Computed values

BaCu2HfS4 in I222 by PET-OMAD-S (machine-learned potential) -> minimum optical phonon frequency ω_min at the Γ point (imaginary modes negative) -43.29 cm-1
InAl2As3 in Imm2, at 2 GPa by r2SCAN -> minimum optical phonon frequency ω_min at the Γ point (imaginary modes negative) 69.32 cm-1, average lattice thermal conductivity at 300 K 27.20 W m-1 K-1, average κL at 300 K (isotopically pure) 27.25 W m-1 K-1
Cd2HgSe3 in Cc, +1.5% biaxial strain in the (001) plane by r2SCAN -> minimum optical phonon frequency ω_min at the Γ point (imaginary modes negative) 24.42 cm-1
HfGeO4 (hafnium germanate) in Pmn2_1 by PBEsol -> minimum optical phonon frequency ω_min at the Γ point (imaginary modes negative) 89.75 cm-1, direction-averaged optical dielectric constant 4.804, direction-averaged n(0) 2.192
In5P4Sb in Imm2, -3.6% biaxial strain in the (100) plane by GFN1-xTB (tight binding) -> minimum optical phonon frequency ω_min at the Γ point (imaginary modes negative) -30.40 cm-1
Cd3Be2S4Te in R3m by PBEsol -> minimum optical phonon frequency ω_min at the Γ point (imaginary modes negative) 30.83 cm-1
Hf2CrN3 in Immm by MACE-MPA-0 (machine-learned potential) -> minimum optical phonon frequency ω_min at the Γ point (imaginary modes negative) 105.7 cm-1
LaTiNi2 in Amm2 by PBEsol -> minimum optical phonon frequency ω_min at the Γ point (imaginary modes negative) 59.94 cm-1
BaSrGa4S4Se4 in C222, at 4 GPa by PET-OMAD-S (machine-learned potential) -> minimum optical phonon frequency ω_min at the Γ point (imaginary modes negative) 25.82 cm-1
Ba4N2FI in R-3m by PBEsol -> minimum optical phonon frequency ω_min at the Γ point (imaginary modes negative) 21.48 cm-1
CdI2-type silicon disulfide in P-3m1, -1.5% biaxial strain in the (0001) plane by r2SCAN+D3(BJ) -> minimum optical phonon frequency ω_min at the Γ point (imaginary modes negative) 244.6 cm-1
CsRbHg2Bi2 in P4mm by MACE-MPA-0 (machine-learned potential) -> minimum optical phonon frequency ω_min at the Γ point (imaginary modes negative) 33.62 cm-1
SnSi4O9 in C2 by MACE-MPA-0 (machine-learned potential) -> minimum optical phonon frequency ω_min at the Γ point (imaginary modes negative) 42.60 cm-1
Sc6SbAs2Se3 in C2/m by PBEsol -> minimum optical phonon frequency ω_min at the Γ point (imaginary modes negative) 71.88 cm-1
ZrNbGe2Sb2 in P4mm, -1% biaxial strain in the (001) plane by r2SCAN -> minimum optical phonon frequency ω_min at the Γ point (imaginary modes negative) 102.8 cm-1
Fr2ZnH4 in I4/mmm by SOGGA -> minimum optical phonon frequency ω_min at the Γ point (imaginary modes negative) -335.6 cm-1, direction-averaged optical dielectric constant 5.707, direction-averaged n(0) 2.389
GeB2ZrS3O3 in P1 by HSE06 -> minimum optical phonon frequency ω_min at the Γ point (imaginary modes negative) 67.99 cm-1
ZnRh2In in Fm-3m, on the lattice of LiRh2In by CHGNet 0.3.0 (machine-learned potential) -> minimum optical phonon frequency ω_min at the Γ point (imaginary modes negative) 93.24 cm-1
SnSi2 in I-4m2, at 6 GPa by PBEsol -> minimum optical phonon frequency ω_min at the Γ point (imaginary modes negative) 49.91 cm-1, average lattice thermal conductivity at 300 K 28.60 W m-1 K-1, κ_lat ⊥ c at 300 K 32.49 W m-1 K-1, average κL at 300 K (isotopically pure) 31.07 W m-1 K-1
Zr2InN in P6_3/mmc, -0.75% biaxial strain in the (0001) plane by PBEsol -> minimum optical phonon frequency ω_min at the Γ point (imaginary modes negative) 65.65 cm-1
Ag2HgSnS2Se2 in Fmm2, +2.4% biaxial strain in the (001) plane, other dimensions held by PBEsol -> minimum optical phonon frequency ω_min at the Γ point (imaginary modes negative) 27.03 cm-1
Zr2CuP in Amm2 by PET-OMat-S (machine-learned potential) -> minimum optical phonon frequency ω_min at the Γ point (imaginary modes negative) 136.4 cm-1
MgIrNi2C in P4/mmm by PET-OMat-S (machine-learned potential) -> minimum optical phonon frequency ω_min at the Γ point (imaginary modes negative) 103.9 cm-1
η-AuSn4 in Ccce, +1.6% uniaxial strain along [100] by r2SCAN -> minimum optical phonon frequency ω_min at the Γ point (imaginary modes negative) 30.02 cm-1
Y5ScN6 in C2/m by r2SCAN -> minimum optical phonon frequency ω_min at the Γ point (imaginary modes negative) 119.1 cm-1, average lattice thermal conductivity at 300 K 8.387 W m-1 K-1, average κL at 300 K (isotopically pure) 8.388 W m-1 K-1
BaSrBi2O2S3 in Cm by MACE-MPA-0 (machine-learned potential) -> minimum optical phonon frequency ω_min at the Γ point (imaginary modes negative) 32.39 cm-1
YbRu2Si2 in I4/mmm by r2SCAN -> minimum optical phonon frequency ω_min at the Γ point (imaginary modes negative) 98.05 cm-1
Hf2ZrRuN4 in P-6m2 by PET-MAD-S 1.6 (machine-learned potential) -> minimum optical phonon frequency ω_min at the Γ point (imaginary modes negative) -327.7 cm-1
NiCuAl2 in P-6m2 by MACE-MPA-0 (machine-learned potential) -> minimum optical phonon frequency ω_min at the Γ point (imaginary modes negative) 108.8 cm-1
monoclinic hafnium oxide, -1% biaxial strain in the (010) plane by r2SCAN -> minimum optical phonon frequency ω_min at the Γ point (imaginary modes negative) 133.4 cm-1, average lattice thermal conductivity at 300 K 14.27 W m-1 K-1, average κL at 300 K (isotopically pure) 14.33 W m-1 K-1; vs expt.: unstrained HfO2 (monoclinic, P21/c): thermal conductivity 1.14 W/(m K)
HfZr4WN6 in P3m1 by PBEsol -> minimum optical phonon frequency ω_min at the Γ point (imaginary modes negative) 57.10 cm-1
SiO2 (silica) in C2, -2.4% biaxial strain in the (010) plane, other dimensions held by non-SCC DFTB (tight binding) -> minimum optical phonon frequency ω_min at the Γ point (imaginary modes negative) 48.49 cm-1